GeLi2S2Se2Sn [Cm]; mBJ (remark: doubtful); harmonic mean of the directional hole effective masses 0.704 m_0